- FeB-type TiSi, +1% (001) biaxial strain: PBEsol D(E) averaged from about 0.2 eV below to about 0.2 eV above E_F 0.300 states/eV per atom, strain energy E_s 2.947 meV/atom, mean in-plane stress (negative in compression) 3.221 GPa
- Ru2Ni2CaBaGe4 (C222): HSEsol D(E) averaged from about 0.4 eV below to about 0.4 eV above E_F 0.281 states/eV per atom, energy of mixing ΔE_mix (reference states: CaNiRuGe2 and BaNiRuGe2, both in space group I-4m2) 40.22 meV/atom
- TiSi3Ge4 (Pm): PET-OMat-S (machine-learned potential) modulus of rigidity (Hill average) 27.51 GPa, Hill-averaged Young's modulus 71.88 GPa, Poisson's ratio (Voigt–Reuss–Hill average) 0.306, longitudinal sound speed in the polycrystalline material 4.718 km s⁻¹, transverse elastic wave velocity in the polycrystal 2.493 km s⁻¹, Debye temperature from elastic wave velocities 306.6 K
- InLuY2Mg2 (P-3m1), +1.5% (0001) biaxial strain: PBEsol (remark: without LO-TO splitting) highest-frequency Γ mode without LO–TO splitting 241 cm⁻¹
- Pb3Mn4Ba2Ge (Amm2): PBEsol (remark: not the ground state; doubtful: the cell and its end members may not have kept one structure) energy of mixing ΔE_mix (reference states: BaMn2Ge2 and BaMn2Pb2, both in space group I4/mmm) 14.68 meV/atom
- GaZr2P (Cmcm): PBEsol E_f -1.09 eV per atom
- ZnScAlSSe3 (P1): r2SCAN effective mass of electrons 0.83 m0
- GaIn4Sb5 (Imm2), -1.2% (001) biaxial strain: HSE06 computed E_g 0.32 eV; vs experiment: unstrained Ga0.2In0.8Sb (alloy, F-43m): band gap = 0.23 eV (polycrystal, 300 K, electrical and optical)
- Al5N3PAs (Imm2): HSE06 computed E_g^dir 0.962 eV
- Zn3Mg4O7 (I4/mmm): PBEsol modulus of rigidity (Hill average) 98.11 GPa, Hill-averaged Young's modulus 247.3 GPa, stiffness matrix element C11 315.5 GPa, stiffness matrix element C12 79.64 GPa, stiffness matrix element C13 120.7 GPa
- Co4Al3Ge (Pmmm): HSE06 net magnetization 0.34 μ_B/atom
- HgCu2SiSe3S (Cm): GAM max. Γ phonon freq. (computed cell) 460.5 cm⁻¹, energy of mixing ΔE_mix (reference states: Cu2HgSiS4 and Cu2HgSiSe4, both in space group I-42m) 2.305 meV/atom
- ScCo2Ag (P4/mmm): SCAN+rVV10 (remark: doubtful: it relaxed to a cell whose proportions differ from the given one's by over 8%) net magnetization 0.57 μ_B/atom
- Ru2Ti2C3N (Cmmm): r2SCAN E_f -0.27 eV per atom
- Cu2ScCaSi2 (P-3m1), lattice fixed to that of CaScCu2Ga2: HSE06 D(E) averaged from about 0.2 eV below to about 0.2 eV above E_F 0.255 states/eV per atom
- AlZr2Sc (I4/mmm): PET-MAD-S 1.6 (machine-learned potential) atomic volume 21.3 Å^3/atom
- InSc2YN4 (P4/mmm): PET-MAD-S 1.6 (machine-learned potential) modulus of rigidity (Hill average) 132.1 GPa, Hill-averaged Young's modulus 318.6 GPa, stiffness matrix element C11 345.4 GPa, stiffness matrix element C12 97.66 GPa, stiffness matrix element C13 98.54 GPa, stiffness matrix element C33 344.6 GPa
- Pb2Pt3Ti3Si (P3m1): PBEsol (remark: doubtful) average ε_∞ 21.98, average lattice thermal conductivity at 300 K 7.831 W/mK, in-plane (⊥ c) lattice thermal conductivity at 300 K 8.422 W/mK, lattice thermal conductivity parallel to c (300 K) 6.650 W/mK, mean κ_lat of the monoisotopic crystal at T = 300 K 7.878 W/mK, zero-frequency electronic refractive index (directional average) 4.688
- NiWSi2 (Cm): MACE-MPA-0 (machine-learned potential) modulus of rigidity (Hill average) 56.01 GPa, Hill-averaged Young's modulus 152.8 GPa, Poisson's ratio (Voigt–Reuss–Hill average) 0.364, longitudinal sound speed in the polycrystalline material 5.220 km s⁻¹, transverse elastic wave velocity in the polycrystal 2.410 km s⁻¹, Debye temperature from elastic wave velocities 345.0 K
- Cd3SrS4 (P4/mmm): r2SCAN+D3(BJ) effective mass of electrons 0.22 m0
- Mo4S2Se5Te (P3m1), lattice fixed to that of Ti4S2Se5Te: LDA computed E_g 0.00 eV
- GaZrHf (P63/mmc): r2SCAN ρλ product along [001] 6.795 10⁻¹⁶ Ω m²
- PtMgSrGe2 (I-4m2), +2.25% equibiaxial strain in (001), other strain components zero: PBEsol (remark: without LO-TO splitting) highest-frequency Γ mode without LO–TO splitting 273 cm⁻¹
- Pt5W (P-62m), 3 GPa: CHGNet 0.3.0 (machine-learned potential) lowest zone-centre optic mode frequency (negative when imaginary) 63.12 cm⁻¹